We ran GGA-PBEsol on a 2D sheet of CoC4N2H4Cl2 (remark: doubtful) and found that its ionization energy is 4.2 eV.
We ran HLE16 on Zn3SSe2(100) (space group I-4m2, #119) (7.8 Å thick) and found that its ionization energy is 7.5 eV.
When AlCaSiH(11-20) (space group P3m1, #156) (8.2 Å thick) is calculated with TASK, the ionization energy is 4.2 eV.
When Ga5NPAs3(010) (space group Imm2, #44) (7.6 Å thick) is calculated with r²SCAN, the ionization energy is 5.0 eV.
We ran mBEEF on a 2D sheet of Ge2O3 (space group R-3, #148) (2L) and found that its ionization energy is 6.2 eV.
When the (110) surface of Al2CO (space group I-42d) (6.2 Å film) is calculated with GAM, the ionization energy is 5.2 eV.
We ran SG4 on the (11-20) surface of CdIn4Sb4S (space group R3m) (6.8 Å film) and found that its ionization energy is 4.7 eV.
When BiPtCuS3(001) (space group P212121, #19) (18.7 Å thick) is calculated with GGA-PBEsol, the ionization energy is 5.0 eV.
We ran HSE on the (11-20) surface of β-SrCN2 (space group R-3m) (5.9 Å film) and found that its ionization energy is 4.3 eV.
We ran rev-vdW-DF2 on a 2D sheet of ordered Hf0.25Zr0.5Ti0.25S2 (space group P2, #3) (1L nanosheet) and found that its ionization energy is 6.4 eV.
When the (001) surface of K2VBr6 (space group C2/m) (11.8 Å film) is calculated with HISS (remark: doubtful: this k-mesh is coarse for a metal), the ionization energy is 7.4 eV.
When GaMnInF6(11-20) (space group P312, #149) (10.9 Å thick) is calculated with HISS, the ionization energy is 7.4 eV.